Calculated properties

Task: estimate the SevenNet-l3i5 (machine-learned potential) result for Nb2B (R3m) (remark: without LO-TO splitting).
Answer: top optical phonon 482 cm-1

Q: What does PBEsol give for beta-BeO (remark: without LO-TO splitting)?
A: The top optical phonon is 967 cm-1.
When BeO (bromellite, P63mc) is measured, the highest zone-centre phonon is 1097 cm⁻¹ (Raman).

Q: What does rev-vdW-DF2 give for Ni3Si (#221) (ε_[110] = +2%, uniaxial) (remark: without LO-TO splitting)?
A: The top optical phonon is 323 cm-1.

Task: estimate the r2SCAN result for Ag2Cu2InSn (I4mm) (on the lattice of Pd2Cu2InSn) (remark: without LO-TO splitting).
Answer: top optical phonon 214 cm-1